Simulation summary

## nickel disilicide in Fm-3m, (V_Si + W_i) complex, in a hole beside the vacant site
r²SCAN results
remark: not checked against measurements; the real crystal may never be dilute in its defects
formation energy relative to that of W on Si's site: -0.95 eV
formation energy relative to the most stable W site in the extreme Ni-rich limit, where a native defect has zero formation energy: 0.00 eV
formation energy relative to the most stable W site in the extreme Si-rich limit, where a native defect has zero formation energy: 1.86 eV
defect formation energy relative to the lowest-energy W site, with chemical potentials halfway between their extremes: 0.74 eV